First-principles data

1. a-InGaO (In:Ga = 1:1), In atom (bonded to 6 O at 2.05 to 2.59 Å), defect-free, melt-quenched sample 5: r²SCAN (remark: such values missed their lab check, which had only other elements; a learned potential made the glass; the sign means little, as η is near 1) quadrupole coupling constant C_Q of ¹¹⁵In 67 MHz, quadrupolar asymmetry 0.99